Simulation summary

Formula & Case & Functional & Remark & Result \\
\hline
clean Cu(111) & reaction SiH(NMe2)3 → Si(NMe2)3* + H* (SiH(NMe2)3 = tris(dimethylamino)silane) at a full inhibitor layer of butanethiol (bound by BuSH → C4H9S* + ½ H2; 6.1 per nm²), less one molecule per cell,, lateral cell area 1.48 nm², under 10 Pa of gas & transition-state theory on rev-vdW-DF2//r²SCAN+rVV10 & not checked against measurements; a surface atom is drawn up, over an unknown barrier; from a constrained structure, not a true saddle; the final products' energy is unknown; with estimated vibrations & log₁₀ of the net reaction rate per surface site (s⁻¹) at 150 °C, side reactions ignored -37.4; log₁₀ of the net reaction rate per surface site (s⁻¹) at 250 °C, side reactions ignored -30.7; log₁₀ of the net reaction rate per surface site (s⁻¹) at 350 °C, side reactions ignored -26.1 \\
amorphous HfO2 surface bearing 6.7 OH groups per nm² & reaction Hf(NEtMe)4 → Hf(NEtMe)3* + NEtMe* (Hf(NEtMe)4 = tetrakis(ethylmethylamido)hafnium), lateral cell area: 1.19 nm² & rev-vdW-DF2//r²SCAN+rVV10 & r2SCAN+rVV10 missed its lab check on barriers; one patch of a glass that a learned potential made & ΔETS (vs. separated reactants) -0.39 eV \\
β-Si3N4(0001) with 6.0 OH and 6.0 NH per nm², carrying the product of O-H* + Mo(NMe2)4 → O-Mo(NMe2)3* + HNMe2 & H2 adsorbed, lateral cell area 1.50 nm², under 10 Pa of gas & transition-state theory on ωB97M-V//r²SCAN+rVV10 & not checked against measurements; a bond of the adsorbed molecule is much longer than in the gas; the precursor's own reaction is doubtful; the slab has a lower form & log10 θ_mol,eq (fractional, non-reactive) at 250 °C -14.2 \\
TiN(111), with a full layer of O in the places of the next N, and H on one O in three, carrying the product of O-H* + Ru(tmm)(CO)3 → O-Ru(CO)3(tmm·H)* & reaction Ru(CO)3(tmm·H)* + H2 → RuH(CO)3* + tmm·H2, lateral cell area: 0.93 nm² & optB88-vdW//r²SCAN+rVV10 & not checked against measurements; other bonds change too; the precursor's own reaction is doubtful; the reference surface relaxed to a lower form & E(adsorbed products) − E(separated reactants) -0.50 eV; desorption energy of the gaseous by-product 1.58 eV \\